crystal, symmetry, case, method, remark, result
monoclinic HfO2, P21/c, "N on O's site next to interstitial H, on the O site with 3 Hf neighbours at a mean 2.08 Å, net spin 1 μB at charge +1 and 0 μB at charge 0", r²SCAN, "one charge is never the lowest (negative U); the host also self-traps holes; from an extrapolated curve; such barriers missed their lab check, and real ones can be far lower", classical capture barrier from the configuration-coordinate curves (hole capture at charge 0) 0.05 eV; Marcus capture barrier (hole capture at charge 0) 0.07 eV
low-density a-InGaZnO4 model with ρ = 5.53 g·cm⁻³, -, "Ga atom (bonded to 4 O; 3.37 Å from the defect) at an O vacancy holding one H (charge -1; as H on metal; the missing O was bonded to 1 In and 2 Zn; nearest metals Zn at 1.2 Å, In at 1.9 Å, Zn at 2.1 Å, Ga at 3.1 Å and Zn at 3.7 Å)", LAK on r2SCAN geometries, "such values missed their lab check; a learned potential made the glass; metals trap two of the electrons, and in HSE06 such forms are almost never as stable as charge +1; includes a lasting rearrangement of the glass; the sign means little, as η is near 1", quadrupole coupling C_Q of ⁷¹Ga -19.5 MHz
reaction 1/2 [RhCl(PF3)2]2(g) + 1/4 Si2H6(g) → Rh(s) + 2 PF3(g) + 1/2 SiCl2(g) + 3/4 H2(g), -, -, ωB97M-V with measured sublimation enthalpies, this method missed its lab check, reaction enthalpy at 298 K 0.45 eV
Si–O bond cleavage in Si(OSiH3)(OH)F-OSiH3 (a cluster model of SiO2) by HF2⁻ in aqueous solution, -, "3 additional explicit H₂O, etchant at 1 mol L⁻¹, associative reaction path", LC-ωPBE-D3(BJ)/SMD//B3LYP-D4, this method missed its lab check; the change with temperature is unreliable, "log10 of the Eyring rate per bond in s⁻¹ (80 °C, 1 mol/L of etchant) 3.5"
gallium mononitride, P63mc, "Cr on Ga's site at the threading screw (c-type) dislocation, b = [0001], line direction [0001], lowest-energy core found, one defect every 10.4 Å along the line", r²SCAN, not checked against measurements; an electronic state is unsure, "transition level above the bulk valence band (+1/0, at the core) 1.51 eV; transition level above the bulk valence band (+1/0, in the bulk) 1.82 eV"
alpha-quartz silicon(IV) oxide, -, "Cu interstitial, charge +1, atom: Si with 4 O at 1.59 to 1.67 Å, 2.8 Å from the defect", HSE06 ΔSCF on r2SCAN geometries, such values missed their lab check; the frozen core may make Si's shifts 10 to 20% too large, core-level Si 2p binding-energy shift (relative to the perfect crystal) 1.26 eV
gas-phase reaction GeMe3(OiPr) → GeMe3(OH) + propene, -, -, CCSD(T)//PBE0-D3(BJ), not checked against measurements, reaction enthalpy at 298 K 59.5 kJ/mol
dissociation of adsorbed CH2CO into adsorbed CHCO and H on Co(0001), -, -, harmonic transition-state theory on RPBE//rev-vdW-DF2, -, "log10 of the forward rate constant in s⁻¹ (200 °C) 10.3; log10 of the forward rate constant in s⁻¹ (300 °C) 10.8; log10 of the forward rate constant in s⁻¹ (400 °C) 11.2; log10 of the backward rate constant in s⁻¹ (300 °C, per site at unit coverages) 5.9; log10 of the reaction probability per collision from the gas (300 °C) -3.7"